Computed values

[rVV10] trigonal Pt1 S1 Se1 [P3m1, #156], at a pressure of 6 GPa: calculated band gap = 0.00 eV